DFT results

We ran DFT-PBEsol on the (110) tetragonal Mn$_2$FeNi surface [P4/mmm, #123] (4.0 Å thick film) and found that its work function Φ is 4.28 eV.
When a free-standing 2D crystal of monoclinic HfTiSe$_2$Te$_2$ [Pm, #6] (2 monolayers) is calculated with DFT (LDA) (remark: doubtful), the work function Φ is 5.22 eV.
When the (010) marcasite iron ditelluride surface [Pnnm, #58] (6.2 Å thick film) is calculated with PW91 (remark: doubtful), the work function Φ is 4.66 eV.
When the (111) CaF2-type cobalt disilicide surface (9.2 Å thick film) is calculated with DFT-PBEsol, the work function Φ is 5.22 eV. Experiment gives CoSi2 (Fm-3m) a work function of 4.4 eV (approximate mid-value of reported values).
We ran DFT (LDA) on a (110) surface slab of MgZnO$_2$ (~8 Å thick ({100} of the parent cubic lattice), outermost Zn replaced by Hg) and found that its work function Φ is 3.60 eV.
When a free-standing 2D crystal of monoclinic W$_2$MoReS$_8$ [Pm, #6] (2 monolayers) is calculated with r2SCAN+D3(BJ), the work function Φ is 4.15 eV.
We ran DFT-PBE on the (100) orthorhombic NbMoSi$_4$ surface [Cmmm, #65] (9.2 Å thick film) and found that its work function Φ is 4.11 eV.
We ran PBE+D2 on the (100) surface of CaFeCoP2 [I-4m2] (7.6 Å film) (remark: doubtful) and found that its work function Φ is 4.18 eV.
We ran DFT-PBE on the (001) bcc iron surface [Im$\bar{3}$m, #229] (5.7 Å thick film) and found that its work function Φ is 3.96 eV. Experiment gives it a work function of 4.4 eV ((001) face, approximate value).
When bismuth on the tin site in a sheet of TiSnS$_2$Se$_2$ (x_Bi = 16.7%) is calculated with DFT-PBEsol (remark: doubtful), the work function Φ is 5.68 eV.
We ran DFT (r2SCAN) on the (100) surface of TiSi [Cmmm] (7.2 Å film) and found that its work function Φ is 3.88 eV.
We ran DFT (r2SCAN) on the (11$\bar{2}$0) rhombohedral NbSiC$_2$ surface [R3m, #160] (9.6 Å thick film) and found that its work function Φ is 3.94 eV.
We ran DFT-PBE on the (100) tetragonal LaCuSbO surface [P4/nmm, #129] (6.1 Å thick film) and found that its work function Φ is 2.39 eV.
We ran DFT-PBEsol on the (100) orthorhombic HfNiSi$_2$ surface [Pmn2$_1$, #31] (7.7 Å thick film) and found that its work function Φ is 4.19 eV.
We ran DFT-PBEsol on the (010) orthorhombic ScCoSi surface [Pnma, #62] (3.9 Å thick film) and found that its work function Φ is 3.51 eV.
When the (100) orthorhombic TaNb$_3$N$_4$ surface [Imm2, #44] (5.9 Å thick film) is calculated with DFT-PBEsol, the work function Φ is 3.94 eV.